Simulation summary

## Al/W-codoped HfO2 in the antipolar Pbca phase, 12.5 cation% Al and 6.25 cation% W, unstressed, disorder represented by a single Hf26Al4W2O64 quasirandom cell
r²SCAN+rVV10 results
remark: not checked against measurements
min(apc, bpc, cpc): 4.943 Å
intermediate pseudocubic lattice parameter: 5.004 Å
longest cell edge in the pseudocubic setting: 5.171 Å

## Al-doped antipolar Pbca ZrO2 (Al on 6.25% of cation sites, compensating vacancies on 1.56% of O sites) with the dopants filling adjacent cation planes normal to the polar-phase b axis one after another, Zr30Al2O63 periodic cell, no epitaxial constraint, relaxed lattice
r²SCAN+rVV10 results
remark: not checked against measurements
min(apc, bpc, cpc): 5.021 Å
intermediate pseudocubic lattice parameter: 5.069 Å
longest cell edge in the pseudocubic setting: 5.232 Å